First-principles data

r²SCAN+rVV10 run on Ba2ZnBi2 in #72 finished: magnetic moment = 0.00 μB/atom